At the rev-vdW-DF2//r2SCAN+rVV10 level, Mo(C6H6)2 adsorbed on a full inhibitor layer of bis(dimethylamino)dimethylsilane (bound by SiMe2(NMe2)2 + H* → SiC4H12N* + C2H7N; 1.8 per nm²) on amorphous Al2O3 with 7.2 OH per nm² (1.11 nm² cell) (remark: not checked against measurements; a structure isn't fully relaxed; one patch of a glass that a learned potential made; the slab has a lower form) shows a molecular adsorption energy (negative if bound) of -0.56 eV.

According to RPBE ΔSCF on r2SCAN+rVV10 geometries, a C atom (bonded to H, N and 2 C; C-N 1.47 Å, C-C 1.52 Å) of gaseous 1,3-diisopropyltriazene (Htriaz) (isolated molecule) has a core-level C 1s binding energy (from the vacuum level, calibrated to one measured line) of 290.86 eV and a core-level C 1s binding-energy shift (relative to C bonded to 4 H in gaseous CH4) of 0.02 eV.

At the DFT (PBEsol) level, LaNi4Si [Cmmm] (r2SCAN structure, axes c < a < b) shows a product ρλ of resistivity and mean free path (constant mean free path, along a) of 16.4 ×10⁻¹⁶ Ω m², a product ρλ of resistivity and mean free path (constant mean free path, along b) of 9.52 ×10⁻¹⁶ Ω m², a product ρλ of resistivity and mean free path (constant mean free path, along c) of 11.6 ×10⁻¹⁶ Ω m² and a product ρλ of resistivity and mean free path (constant mean free path, from the conductivity's mean over directions) of 11.9 ×10⁻¹⁶ Ω m².

At the r2SCAN+rVV10 level, wurtzite Al0.67Sc0.33N with Ca on 4.17% of the cation sites and Ti on 4.17% of the cation sites (stress-free, one quasi-random Al28Sc16Ti2Ca2N48 cell) (remark: this method missed its lab check) shows an electromechanical coupling kt² of 22.4 %.

At the scalar-relativistic r2SCAN level, an isolated pair of neutral Rb atoms (lowest electronic state found) shows a highest occupied orbital energy (0.3 Å apart) of -1.87 eV, a highest occupied orbital energy (0.35 Å apart) of -3.96 eV, a highest occupied orbital energy (0.4 Å apart) of -4.44 eV, a highest occupied orbital energy (0.45 Å apart) of -4.06 eV, a highest occupied orbital energy (0.5 Å apart) of -3.28 eV and a highest occupied orbital energy (0.6 Å apart) of -4.34 eV.

At the HSE06 ΔSCF on r2SCAN geometries level, an O atom (of a hydroxyl; neighbours Ga at 1.91 Å (which has 4 O), Zn at 2.01 Å (4 O), In at 2.41 Å (6 O); H at 0.996 Å; 1.0 Å from the defect) at interstitial H (charge +1; as a hydroxyl; nearest metals Zn at 2.4 Å, Ga at 2.5 Å, Ga at 2.5 Å, In at 2.6 Å and In at 3.0 Å) in low-density a-InGaZnO4 model with ρ = 5.53 g·cm⁻³ (remark: a learned potential made the glass; without the cell's charged background, about 0.2 eV higher per unit of positive charge) shows a core-level O 1s binding-energy shift (relative to its element's mean in the defect-free film) of 1.87 eV.

At the r2SCAN+rVV10 level, anatase TiO2 with 1 La for Ti and 1 Sb for Ti in 8 formula units (lowest arrangement found, stress-free, space group P1) (remark: not checked against measurements) shows a mean bond length of Ti of 1.932 Å, a shortest bond of Ti of 1.716 Å, an effective coordination number of Ti of 5.4, a largest displacement of Ti from its ideal site of 0.29 Å, a mean bond length of La of 2.345 Å and a shortest bond of La of 2.263 Å.

At the ωB97X-D3(BJ) level, gaseous CoCl(CO)2⁺ (quartet, cation of: dicarbonylchlorocobalt) shows a Hirshfeld charge on the Co atom of 0.53 e, a Hirshfeld charge on the Cl atom of -0.11 e, a Hirshfeld charge on each carbonyl ligand of 0.29 e, a Hirshfeld spin population on the Co atom of 2.62, a Hirshfeld spin population on the Cl atom of 0.28 and a Hirshfeld spin population on each carbonyl ligand of 0.05.

At the HSE06 hybrid DFT level, a carbon interstitial defect in low quartz (silica) (net spin 1 μB at charge -1 and 0 μB at charge -2) (remark: such values missed their lab check) shows an emission width at 0 K (hole capture at charge -2) of 0.71 eV.

At the B2GP-PLYP-D3(BJ)//ωB97X-D3(BJ) level, gaseous 4-NCC6H4NH2 (name: 4-aminobenzonitrile) (remark: spin-contaminated) shows a vertical ionization energy of 8.49 eV and an adiabatic ionization energy of 8.27 eV.

At the rev-vdW-DF2 level, iPrOH adsorbed on bare TiN(111), ending in Ti (coverage 1.08 per nm², reacted: split into C3H7O (on Ti) and H (on Ti), 1 O-H bond opened) (remark: the same calculation in r2SCAN+rVV10 missed its lab check; other products may be lower) shows a reactive adsorption energy from the gas (negative if exothermic) of -4.35 eV.

According to r2SCAN+rVV10, a Mo atom (in Cl3MoO; bonded to O and 3 Cl, and to O of the surface) of reacted MoOCl4 (split into Cl3MoO (on O and Ti) and Cl (on Ti)) on bare anatase-phase TiO2 (101) substrate (coverage 0.86 per nm²) (remark: other products may be lower) has a bond length Mo-O of 1.70 Å, a shortest bond length Mo-Cl of 2.25 Å, a longest bond length Mo-Cl of 2.50 Å, a bond length Mo-O (to the surface) of 1.78 Å and a height above the adsorbate-free surface's top heavy atom of 1.8 Å.

According to B2GP-PLYP-D3(BJ)//ωB97X-D3(BJ), gaseous TiCl3(OPh) (name: trichloro(phenoxo)titanium) (remark: not checked against measurements) has a vertical ionization energy of 9.12 eV, an adiabatic ionization energy of 8.66 eV, a vertical electron affinity of 1.58 eV, an adiabatic electron affinity of 2.29 eV and an anion vertical detachment energy of 2.74 eV.

At the r2SCAN+rVV10 on rescaled rev-vdW-DF2 geometries level, Ta in place of one Al atom 5.4 Å below the Al-terminated Al3Ti(110) surface (remark: the same calculation in rev-vdW-DF2 missed its lab check on pure metals) shows a substitution energy (Ta taken from solid Ta, Al returned to solid Al) of 1.33 eV.

According to transition-state theory on r2SCAN+rVV10, the reaction RuCpEt(CO)2 → C9H9O2Ru* + H* (by C-H scission; RuCpEt(CO)2 = dicarbonyl(cyclopentadienyl)(ethyl)ruthenium) on pristine C54-TiSi2(001) (1.57 nm² cell, gas at 10 Pa) (remark: this method missed its lab check on sticking probabilities; includes a rearrangement of the surface; the adsorbed molecule has a nearly broken bond; the slab has a lower form; with estimated vibrations) has a Arrhenius activation energy of the reaction from the adsorbed state (250 °C) of 0.79 eV, a log10 of the prefactor of the reaction from the adsorbed state in s⁻¹ (250 °C) of 12.7 and a log10 of the rate constant of the reaction from the adsorbed state in s⁻¹ (250 °C) of 5.1.

According to scalar-relativistic r2SCAN, the C–Si pair (neutral atoms, isolated) (lowest electronic state found, classical scattering by the repulsive part of the potential, C striking Si at rest, by laboratory energy) (remark: not checked against measurements) has a nuclear stopping cross section (at 143 eV) of 108 eV Å², a nuclear stopping cross section (at 428 eV) of 161 eV Å², a nuclear stopping cross section (at 1428 eV) of 224 eV Å² and a nuclear stopping cross section (at 4283 eV) of 243 eV Å².

According to r2SCAN-D4//PBE0-D3(BJ), the gas-phase reaction Nb(SiMe3)Cl4 → NbCl4 + SiMe3 (remark: not checked against measurements) has a bond dissociation enthalpy at 298 K of 148.7 kJ/mol.

At the r2SCAN+rVV10 level, vacancy-compensated Al-doped Pca2₁ Hf0.5Zr0.5O2, Al on 6.25% of cation sites and vacancies on 1.56% of O sites (clamped to the polar phase's (111) plane at +3% biaxial strain, in its own lowest orientation, one quasi-random Hf15Zr15Al2O63 cell) (remark: the best-oriented polar phase is strongly distorted) shows a volume per cation site of 34.01 Å³ and a mean in-plane stress (positive if tensile) of 6.3 GPa.

According to RPBE on r2SCAN+rVV10 geometries, (001)-oriented polar orthorhombic Hf0.5Zr0.5O2 (space group Pca2_1) between short-circuited (110)-oriented iridium electrodes (8 cation planes thick, ordered alloy, fcc Ir strained to fit the film, abrupt single-domain model, polarization counted from cubic fluorite) (remark: the same calculation in r2SCAN+rVV10 missed its lab check; includes any change in the interface's bonding) has a change in the electron barrier on polarization switching (pointing away from the electrode minus toward it) of -0.10 eV.

According to transition-state theory on r2SCAN+rVV10, the reaction O-H* + SiH2(NEt2)2 → O-SiH2(NEt2)* + HNEt2 (first ligand exchange) on hydroxylated (-111) surface of monoclinic ZrO2, bearing 4.5 bridging OH groups per square nanometre (1.33 nm² cell) (remark: this method missed its lab check on barriers; a higher saddle may lie on the way; the products lie above the transition state) has a log10 of the rate constant of crossing the barrier in s⁻¹ (from the adsorbed state, 100 °C) of 8.8, a log10 of the rate constant of crossing the barrier in s⁻¹ (from the adsorbed state, 200 °C) of 9.7, a log10 of the rate constant of crossing the barrier in s⁻¹ (from the adsorbed state, 300 °C) of 10.2 and a log10 of the rate constant of crossing the barrier in s⁻¹ (from the adsorbed state, 400 °C) of 10.6.

According to PBEsol on r2SCAN geometries, Ge solute atom at an Ru lattice site near the I2 SF on (0001) of Ru (ruthenium) [P63/mmc] (remark: not checked against measurements; the reference site may not be converged) has a segregation energy (on the site nearest the fault plane, negative if bound) of -0.504 eV.

According to ωB97X-D3(BJ), gaseous TaCl4(OPh) (name: tetrachloro(phenoxo)tantalum) has a Hirshfeld charge on the Ta atom of 0.65 e, a least positive Hirshfeld charge on one Cl atom of -0.20 e, a most positive Hirshfeld charge on one Cl atom of -0.12 e and a Hirshfeld charge on the phenoxo ligand of -0.08 e.

According to r2SCAN ΔSCF on r2SCAN+rVV10 geometries, a surface Co atom (bonded to 7 Si, and to Cl of the adsorbate; 0.5 Å below the adsorbate-free surface's top heavy atom) beside reacted InCl3 (split into Cl2In (on Co and Si) and Cl (on Co and Si)) on (111)-oriented CoSi2 with a bare surface ending in the atomic planes Si, Co, Si (coverage 0.91 per nm²) (remark: its lab check passed, but had no case like this; its calibration, in a metal, may not carry over; other products may be lower) has a core-level Co 2p3/2 binding energy (from the Fermi level, calibrated to one measured line) of 778.31 eV.

According to r2SCAN+rVV10, wurtzite-type Al0.83Sc0.17N with indium substituted on 4.17% of the cation sites (stress-free, one quasi-random Al38Sc8In2N48 cell) has an effective coordination number of Al of 4.0, a mean bond length of Al of 1.901 Å, an effective coordination number of In of 4.0, a mean bond length of In of 2.112 Å, an effective coordination number of Sc of 4.0 and a mean bond length of Sc of 2.066 Å.

According to transition-state theory on ωB97M-V//r2SCAN+rVV10 (no better than guessing on published processes), the initial uptake of (cyclopentadienyl)tris(dimethylamido)hafnium with no inhibitor on Si(100)-(2×1), with one H on each dimer atom versus amorphous SiO2 with 4.1 OH per nm² (precursor at 10 Pa) (remark: r2SCAN+rVV10 missed its lab check on sticking probabilities; first steps on ideal surfaces, not a film's selectivity; one patch of a glass that a learned potential made; the slab has a lower form; this approach missed its lab check on selectivity) has a log10 of the uptake rate on H-terminated Si over that on SiO2 (150 °C) of -7.1, a log10 of the uptake rate on H-terminated Si over that on SiO2 (250 °C) of -7.0 and a log10 of the uptake rate on H-terminated Si over that on SiO2 (350 °C) of -6.8.

At the r2SCAN+rVV10 level, the reaction Sb(CH3)3(g) → Sb(CH3)2* + CH3* (dissociative adsorption) at two bonded surface atoms (bare Ge and bare Ge) on otherwise H-passivated Ge(110) surface (1.36 nm² cell) shows a Sb-Ge distance at the transition state (a bond that the reaction forms) of 3.12 Å, a C-Ge distance at the transition state (a bond that the reaction forms) of 2.19 Å, a Sb-C distance at the transition state (a bond that the reaction breaks) of 2.58 Å and a lower bound on the transition state's imaginary frequency of 153 cm-1.

At the r2SCAN+rVV10//rev-vdW-DF2 level, palladinite (palladium oxide) (remark: not checked against measurements; counts from a falsely ferromagnetic state of an element) shows a harmonic free energy of formation at 200 °C (from solid Pd and O2 gas at 1 bar) of -0.370 eV/atom, a harmonic free energy of formation at 300 °C (from solid Pd and O2 gas at 1 bar) of -0.321 eV/atom and a harmonic free energy of formation at 400 °C (from solid Pd and O2 gas at 1 bar) of -0.273 eV/atom.

According to scalar-relativistic Hartree-Fock, the La–Hg pair (neutral atoms, isolated) (lowest electronic state found, relative to the separate atoms) (remark: not checked against measurements) has an interaction energy (2.6 Å apart) of 1.311 eV, an interaction energy (2.8 Å apart) of 0.660 eV and an interaction energy (3 Å apart) of 0.345 eV.

At the r2SCAN+rVV10 with HSE06 band edges level, germanium at the hafnium position in 1T-hafnium disulfide (in the growth that favours it most, with chemical potentials relative to the elements of 0 eV for Ge and -4.21 eV for Hf) (remark: not checked against measurements) shows a formation energy with Fermi level at valence band top (charge +2) of 1.02 eV, a formation energy with Fermi level at valence band top (charge 0) of 1.09 eV, a formation energy with Fermi level at valence band top (charge -1) of 2.20 eV, a formation energy with Fermi level at valence band top (charge -2) of 3.38 eV and a formation energy with Fermi level in mid gap of 1.09 eV.

At the LAK on r2SCAN geometries level, an O atom (bonded to 3 Ga; 3.63 Å from the defect) at interstitial H (charge +1; as a hydroxyl; nearest metals Ga at 2.3 Å, Ga at 2.4 Å, Ga at 2.4 Å, Ga at 2.8 Å and Ga at 3.0 Å) in Ga2O3 in the amorphous phase (remark: such values missed their lab check; a learned potential made the glass) shows a quadrupole coupling C_Q of ¹⁷O of -5.39 MHz.

According to ωB97M-V/C-PCM//B3LYP-D4, the aqueous cleavage of the Si-N bond of Si(NHSiH3)2F-NHSiH3 (a cluster model of silicon nitride) by water (helped by NH4⁺) (3 further explicit waters, etchant at 1 mol/L, associative path) (remark: this method missed its lab check; the change with temperature is unreliable; ωB97M-V's Si-N barriers are far below those from measured etch rates) has a log10 of the Eyring rate per bond in s⁻¹ (80 °C, 1 mol/L of etchant) of -1.2.

According to r2SCAN + spin-orbit coupling, ReSi [P213] (r2SCAN structure) has a mean Fermi velocity of 3.12 ×10⁵ m/s.